First-principles data

CaSnTa2O8 (space group C2/c), no spin
functional: r2SCAN+rVV10
ρ: 7.44 g/cm3
atomisation energy per atom: 6.74 eV per atom